[ωB97M-V/SMD//B3LYP-D4] first intermediate in the aqueous cleavage of the Hf-O bond of Hf(OH)3-OAl(OH)2(H2O) (a cluster model of doped or mixed HfO2) by H3PO4, 3 further explicit waters, etchant at 1 mol/L, a path on which the metal first binds the new group; at this point: with the bond whole and a new group other than water on the metal: Wiberg bond index (WBI) for the Hf-O bond to the departing group = 0.48, IAO charge on the central Hf atom = 1.79 e, charge of the departing O atom in the intrinsic atomic orbital basis = -0.84 e
[ωB97M-V/SMD//B3LYP-D4] first transition state in the aqueous cleavage of the Hf-O bond of Hf(OH)3-OZr(OH)3 (a cluster model of doped or mixed HfO2) by HF, 3 further explicit waters, etchant at 1 mol/L, a path on which the metal first binds the new group; at this point: Hf-F forms: Wiberg bond index (WBI) for the Hf-O bond to the departing group = 0.55, IAO charge on the central Hf atom = 1.82 e, charge of the departing O atom in the intrinsic atomic orbital basis = -0.82 e, Hf-F Wiberg bond order (forming bond) = 0.07
[ωB97M-V/SMD//B3LYP-D4] transition state in the aqueous cleavage of the Hf-O bond of Hf(OH)2F-OHf(OH)3 (a cluster model of HfO2) by water, 3 further explicit waters, in pure water, hydrolysis; at this point: Hf-O breaks: Wiberg bond index (WBI) for the Hf-O bond to the departing group = 0.08, IAO charge on the central Hf atom = 1.80 e, charge of the departing O atom in the intrinsic atomic orbital basis = -0.85 e
[ωB97M-V/SMD//B3LYP-D4] first transition state in the aqueous cleavage of the Hf-O bond of Hf(OH)3-OZr(OH)3 (a cluster model of doped or mixed HfO2) by HF2⁻, 3 further explicit waters, etchant at 1 mol/L, a path on which the metal first binds the new group; at this point: Hf-F forms: Wiberg bond index (WBI) for the Hf-O bond to the departing group = 0.89, IAO charge on the central Hf atom = 1.74 e, charge of the departing O atom in the intrinsic atomic orbital basis = -0.83 e, Hf-F Wiberg bond order (forming bond) = 0.08
[ωB97M-V/SMD//B3LYP-D4] third transition state in the aqueous cleavage of the Hf-O bond of Hf(OH)3-OTi(OH)3 (a cluster model of doped or mixed HfO2) by HF2⁻, 3 further explicit waters, etchant at 1 mol/L, a path on which the metal first binds the new group; at this point: 3 H transfers: Wiberg bond index (WBI) for the Hf-O bond to the departing group = 0.61, IAO charge on the central Hf atom = 1.73 e, charge of the departing O atom in the intrinsic atomic orbital basis = -0.86 e
[ωB97M-V/SMD//B3LYP-D4] transition state in the aqueous cleavage of the Hf-O bond of Hf(OH)3-OHf(OH)3 (a cluster model of HfO2) by acid hydrolysis with H3O⁺, 1 further explicit water, etchant at 1 mol/L, hydrolysis; at this point: Hf-O breaks: Wiberg bond index (WBI) for the Hf-O bond to the departing group = 0.08, IAO charge on the central Hf atom = 1.79 e, charge of the departing O atom in the intrinsic atomic orbital basis = -0.85 e
[ωB97M-V/SMD//B3LYP-D4] first intermediate in the aqueous cleavage of the Hf-O bond of Hf(OH)3-OHf(OH)3 (a cluster model of HfO2) by HO2⁻ (keeping its O-O bond), 3 further explicit waters, etchant at 1 mol/L, a path on which the metal first binds the new group; at this point: with the bond whole and a new group other than water on the metal: Wiberg bond index (WBI) for the Hf-O bond to the departing group = 0.45, IAO charge on the central Hf atom = 1.71 e, charge of the departing O atom in the intrinsic atomic orbital basis = -0.82 e
[ωB97M-V/SMD//B3LYP-D4] first transition state in the aqueous cleavage of the Hf-O bond of Hf(OH)3-OZr(OH)3 (a cluster model of doped or mixed HfO2) by HCl, 3 further explicit waters, etchant at 1 mol/L, its parts already together, a path on which the metal first binds the new group; at this point: Hf-Cl forms: Wiberg bond index (WBI) for the Hf-O bond to the departing group = 0.56, IAO charge on the central Hf atom = 1.79 e, charge of the departing O atom in the intrinsic atomic orbital basis = -0.81 e, Hf-Cl Wiberg bond order (forming bond) = 0.11
[ωB97M-V/SMD//B3LYP-D4] first intermediate on the reaction path for Hf–O cleavage by HF₂⁻(aq) in HfO₂ modeled as the Hf(OH)₃-OHf(OH)₃ cluster, no further explicit waters, etchant at 1 mol/L, a path on which the metal first binds the new group; at this point: with the bond whole and a new group other than water on the metal: Wiberg bond index (WBI) for the Hf-O bond to the departing group = 0.85, IAO charge on the central Hf atom = 1.82 e, charge of the departing O atom in the intrinsic atomic orbital basis = -0.88 e, Hf-F WBO (newly formed bond) = 0.68
[ωB97M-V/SMD//B3LYP-D4] third transition state in the aqueous cleavage of the Hf-O bond of Hf(OH)3-OSi(OH)3 (a cluster model of a silicate of Hf) by F⁻, 3 further explicit waters, etchant at 1 mol/L, a path on which the metal first binds the new group; at this point: Hf-O breaks: Wiberg bond index (WBI) for the Hf-O bond to the departing group = 0.05, IAO charge on the central Hf atom = 1.81 e, charge of the departing O atom in the intrinsic atomic orbital basis = -0.93 e
[ωB97M-V/SMD//B3LYP-D4] the third transition state in the aqueous cleavage of the Hf-O bond of Hf(OH)3-OY(OH)2(H2O) (a cluster model of doped or mixed HfO2) by HF with H3O⁺, 3 further explicit waters, etchant at 1 mol/L, its parts already together, a path on which the metal first binds the new group; at this point: Hf-O breaks: Wiberg bond index (WBI) for the Hf-O bond to the departing group = 0.04, IAO charge on the central Hf atom = 1.82 e, charge of the departing O atom in the intrinsic atomic orbital basis = -0.70 e
[ωB97M-V/SMD//B3LYP-D4] transition state in the aqueous cleavage of the Hf-O bond of Hf(OH)3-OY(OH)2(H2O) (a cluster model of doped or mixed HfO2) by OH⁻, 3 further explicit waters, etchant at 1 mol/L, hydrolysis; at this point: Hf-O breaks: Wiberg bond index (WBI) for the Hf-O bond to the departing group = 0.08, IAO charge on the central Hf atom = 1.71 e, charge of the departing O atom in the intrinsic atomic orbital basis = -0.95 e
[ωB97M-V/SMD//B3LYP-D4] first transition state for Hf–O bond cleavage in Hf(OH)₂F-OHf(OH)₃ (HfO₂ cluster model) by H₃PO₄ in water, 3 further explicit waters, etchant at 1 mol/L, a path on which the metal first binds the new group; at this point: Hf-O forms: Wiberg bond index (WBI) for the Hf-O bond to the departing group = 0.45, IAO charge on the central Hf atom = 1.79 e, charge of the departing O atom in the intrinsic atomic orbital basis = -0.82 e, Hf-O Wiberg bond order (forming bond) = 0.12